First-principles data

Q: What does ωB97X-D3(BJ) give for gaseous Ni(OOH)Cp?
A: The total dipole moment is 2.47 D.

Task: estimate the ωB97X-D3(BJ) result for gaseous MoO2(OC6H5)(acac) (acac: acetylacetonate).
Answer: total dipole moment 7.18 D

Q: What does ωB97X-D3(BJ) give for gaseous Rh(NH2NH)(chd) (chd: 1,3-cyclohexadiene)?
A: The total dipole moment is 2.43 D.

Task: estimate the rev-vdW-DF2 result for gaseous Fe(C7H9O)(C5H5) (C7H9O has SMILES CC(O)c1cc[cH-]c1) (from the crystal with space group I41cd, 8 formula units per primitive cell).
Answer: permanent dipole moment 2.04 D and ⟨Fe–C⟩ 2.037 Å